Simulation summary

At the GFN1-xTB (tight binding) level, Ti5TaC3 (P31m) shows an elastic constant C44 of 98.40 GPa, a Poisson's ratio (Hill average) of 0.277, a longitudinal speed of sound in a polycrystal of 7.020 km/s, a transverse speed of sound in a polycrystal of 3.897 km/s and an elastic Debye temperature of 567.9 K.